DFT results

Crystal & Symmetry & experiment & Theory & Unit cell dimension a [angstrom] \\
\hline
α-Sn & #227 & a = 6.49 Å (grey, 293 K) & HSE & 6.556 \\